## RaCd<sub>2</sub>As<sub>2</sub> (I4/mmm)
r2SCAN+rVV10 results
V/N: 27.0 A^3/atom

## K<sub>3</sub>PO<sub>4</sub> (tripotassium phosphate) (Pmmn)
DFT-PBE results
V/N: 17.6 A^3/atom